DFT results

According to r²SCAN+rVV10, Al<sub>0.67</sub>Sc<sub>0.33</sub>N with 16.7% cation-site Y doping in the layered-hexagonal (h-BN-type) phase, layers held planar (+2% biaxial strain relative to the wurtzite phase's (0001) plane, one Al<sub>24</sub>Sc<sub>16</sub>Y<sub>8</sub>N<sub>48</sub> SQS cell) has a cell volume divided by the number of cation sites of 23.77 Å³, a c/a ratio of 1.312 and an average biaxial film stress σ<sub>f</sub> (compressive negative) of -7.1 GPa.
According to r²SCAN+rVV10, the reaction O-GaMe2* + AcOH → O-GaMe(OAc)* + CH4 (co-reactant's ligand exchange; following O-H* + GaMe3 → O-GaMe2* + CH4; the grafted Ga is bonded to one O and one OH of the surface) on α-cristobalite SiO<sub>2</sub>(101) at a hydroxyl coverage of 4.9 nm⁻² (one OH per silanol Si) (1.63 nm² supercell) has a ΔZPE (adsorbed reactants → transition state) of -0.10 eV, a ZPE correction to the TS energy (relative to separated reactants) of -0.08 eV and a zero-point vibrational energy (ZPVE) correction to the energy of reaction, from separated reactants to separated products of -0.04 eV.
According to HSE06, w-ZnS:Mg with Mg at 4.17% of cation sites (0 GPa, Zn<sub>46</sub>Mg<sub>2</sub>S<sub>48</sub> quasirandom supercell, single configuration, one polar domain) (remark: not checked against measurements) has an e33 of 0.18 C/m2, an e31 of -0.14 C/m2, an e15 of -0.10 C/m2 and a piezoelectric stress constant e<sub>31</sub>,f of a clamped thin film of -0.19 C/m2.
According to PBEsol ΔSCF on r²SCAN+rVV10 geometries, a Cl atom (bonded to Hf; accepting an H bond from N; one of 2 alike) of intact adsorbed HfCl4 on GaN(10-10) with one NH<sub>2</sub> on each surface Ga atom and one H on each surface N atom (adsorption density 1.01 nm⁻²) (remark: its lab check passed, but had no case like this) has a binding energy E<sub>b</sub> of the chlorine 2p3/2 level with respect to the vacuum level of the surface without adsorbates (calibrated to one measured line) of 202.76 eV.
At the RPBE ΔSCF on r²SCAN+rVV10 geometries level, a surface Ni atom (bonded to 4 Si, and to Br and Ti of the adsorbate; 0.3 Å above the adsorbate-free surface's top heavy atom; one of 2 alike) beside reacted TiBr4 (split into Br3Ti (on Ni and Si) and Br (on Si)) on bare NiSi(010), in the setting Pnma, whose b is the shortest axis (coverage 0.89 per nm²) (remark: its lab check passed, but had no case like this; the thin slab distorts; the surface is metastable, as it has a lower form; its calibration, in a metal, may not carry over; other products may be lower) shows a Ni 2p3/2 binding energy (referenced to the Fermi level, calibrated to one measured line) of 852.75 eV.
According to PBEsol, an individual Cu adatom on Pt(111) in the presence of 0.25 ML of coadsorbed N (remark: not checked against measurements; the added element's arrangement is assumed) has an E<sub>d</sub> (hopping, easiest direction) of 0.328 eV.
At the HSE06 level, interstitial Ta in alpha-Al2O3 (R-3c) (charge +1, spin 1, about S6 symmetry, nucleus: Al with 6 O at 1.85 to 1.98 Å, 5.15 Å from the atom with the most spin, mean of 6 alike) shows a ²⁷Al quadrupolar coupling constant of 2.39 MHz, an asymmetry of the EFG tensor of 0.80 and a ∫(ρ↑ − ρ↓) dV over the atom's Voronoi cell of 0.000 electrons.
At the r2SCAN level, Y-substituted GaAs (F-43m, Ga-site dopant fraction 6.25%, dopant concentration 1.4×10²¹ cm⁻³) (periodic dopants in charge state q = 0, undoped lattice parameters from r2SCAN, w/o SOC) (remark: not checked against measurements) shows a second Y d level from the bottom in the conduction band, centroid E − E<sub>VBM</sub> of 4.29 eV, an E − E<sub>V</sub> at the bottom of the second-lowest Y d conduction-band level of 3.89 eV, a top of the next-to-lowest Y d band inside the conduction band, referenced to the VBM of 4.72 eV, an occupation of the second-lowest Y d level in the conduction band of 0.0 % and a fraction of the second-lowest Y d conduction-band state localized on Y of 33 %.
According to r2SCAN, an P atom inserted into amorphous Cu<sub>50</sub>Zr<sub>50</sub> (starting positions at the largest voids, after relaxation, mean over sites) (remark: not checked against measurements; a learned potential made the glass; some hops end in hardly any well) has a saddle-point energy of the lowest-barrier hop relative to bulk P of -1.44 eV.
According to RPBE//r²SCAN+rVV10, the reaction HF(g) → HF(surface, split or whole) on restructured bare (001) surface of monoclinic ZrO<sub>2</sub> following uptake of 16.8 HF per nm² (1.07 nm² surface cell) (remark: not checked against measurements; a rebuilt layer, which a real surface needn't reach) has a cumulative average reaction energy up to this coverage, starting from zero of -0.95 eV and an average reaction energy from 11.2 per nm² to this coverage of -0.87 eV.
At the HSE06 on r²SCAN geometries level, an O atom (neighbours Ga at 1.83 Å (which has 3 O), Ga at 1.87 Å (4 O), In at 2.22 Å (5 O); 2.12 Å from the defect) at an O vacancy holding one H (charge +1; as H on metal; the missing O was bonded to 1 In and 2 Ga; nearest metals Ga at 1.6 Å, Ga at 2.0 Å, In at 2.5 Å, Ga at 3.3 Å and Ga at 3.6 Å) in amorphous In-Ga oxide (In:Ga = 1:5) (remark: such values missed their lab check; a learned potential made the glass) shows a NQCC C_Q for ¹⁷O of 6.69 MHz and an asymmetry η<sub>Q</sub> of the quadrupole coupling tensor of 0.37.
At the r²SCAN+rVV10 level, the band of the antisymmetric Si-H stretch of SiH2 bonded to Cl and Ge (one mode per cell) at the reacting site after the step SiH2Cl2(g) → SiH2Cl* + Cl* (at two bonded surface atoms (bare Ge and bare Ge)) on otherwise H-passivated (110) surface of Si (cell area 1.3 nm²) (remark: not checked against measurements; the product may have lower forms) shows an out-of-plane IR intensity per cell of 0.1 km/mol.
At the PBEsol level, the band of the rock of CH3 bonded to N (the 2nd highest in wavenumber of 3 such; one mode per cell) at the reacting site before the step NMe2* → NMe* + CH3* (earlier: NMe2 is adsorbed alone) on bare Ru(0001) (1.0 nm² cell) (remark: such values missed their lab check in r2SCAN+rVV10) shows a ν̃_harm of 1058 cm-1.
According to r²SCAN ΔSCF, S incorporated on the O sublattice paired with Zr incorporated on the Hf sublattice (SO–ZrHf) in monoclinic hafnia (charge 0, on the O site with 3 Hf at 2.04 to 2.14 Å, atom: S with 4 Hf at 2.37 to 3.18 Å, 1 Zr at 2.55 Å and 8 O at 2.68 to 3.00 Å, part of the defect) (remark: such values missed their lab check, which had only other elements) has a ΔE<sub>B</sub>(S 2p) relative to S_O (q = 0) of 0.00 eV, an initial-state S 2p binding-energy shift with respect to the S_O defect with charge 0 of 0.03 eV and a final-state contribution to the S 2p core-level shift relative to S on the O site in charge state 0 of -0.03 eV.
At the r²SCAN+rVV10//rev-vdW-DF2 level, Zr(CH3C(CH2)CH3)Cl3 adsorbed on Al-terminated D023-ZrAl3(110) (remark: the same calculation in rev-vdW-DF2 missed its lab check) shows a reaction energy to form it from solid zirconium and gaseous CH<sub>4</sub>, HCl and H<sub>2</sub> of -3.76 eV.
According to optB88-vdW//rev-vdW-DF2, NH3 adsorbed on Ir(211) precovered with 12.8 F per nm² (1.09 nm² cell) (remark: the same calculation in rev-vdW-DF2 missed its lab check on clean surfaces; the layer rearranges into a higher form than its reference, and a lower one may exist) has an adsorption energy, with more negative values meaning stronger binding of -2.19 eV and a shift in adsorption energy vs. the clean surface (positive if weaker) of -0.76 eV.